Calculated properties

According to vdW-DF-cx, gold substituting for palladium (next to 5 Al and 7 Pd) in Al3Pd5 (No. 55) (site fraction 1/20) (remark: doubtful: it includes the strain energy of another functional's geometry) has a substitution energy of 0.7 eV.
At the PBEsol level, bismuth substituting for platinum in alpha-diplatinum silicide (site fraction 1/32) shows a substitution energy of 4.1 eV.
At the r2SCAN+rVV10 level, lead substituting for scandium in ScK3Cl6 (No. 148) (site fraction 1/4) shows a substitution energy of 6.3 eV.
According to r²SCAN, aluminum substituting for magnesium in InYMg (No. 157) (site fraction 1/9) (remark: doubtful: it includes the strain energy of another functional's geometry) has a substitution energy of 0.3 eV.
At the PBEsol level, Cd substituting for Al in Ni7Al (Fm-3m) (1 in 4) shows a substitution energy of 2.4 eV.
At the r²SCAN level, bromine substituting for selenium (site 3 of 5) in ordered HfSnS1.5Se2.5 (No. 156) (site fraction 1/15) (remark: doubtful: it includes the strain energy of another functional's geometry) shows a substitution energy of 0.1 eV.
According to PBEsol, gold substituting for palladium in AgPd2Mg (No. 123) (site fraction 1/16) has a substitution energy of -0.2 eV.
At the r²SCAN level, tin substituting for gallium in ordered Al0.75Ga0.25Sb0.75As0.25 (No. 160) (site fraction 1/4) shows a substitution energy of 1.2 eV.
According to HSE06, lithium substituting for beryllium in strontium fluoroberyllate (No. 14) (site fraction 1/8) has a substitution energy of 5.6 eV.
According to vdW-DF-cx, V substituting for Nb (site 2 of 2) in NbIr (Pmma) (1 in 12) (remark: doubtful: it includes the strain energy of another functional's geometry) has a substitution energy of 0.2 eV.
At the MACE-MPA-0+D3(BJ) (machine-learned potential) level, barium substituting for lanthanum in LuYLa2O6 (No. 14) (site fraction 1/8) shows a substitution energy of 2.7 eV.
According to optB86b-vdW, platinum substituting for tantalum (site 1 of 3) in tantalum diselenide (No. 187) (site fraction 1/16) (remark: doubtful: it includes the strain energy of another functional's geometry) has a substitution energy of 1.8 eV.